Computed values

Ag2Ga3Cl13 in No. 8 by r2SCAN+D4 => largest atomic moment 0.38 μB, magnetisation 0.00 T, lead of parallel spins over the best other order -1 meV per magnetic atom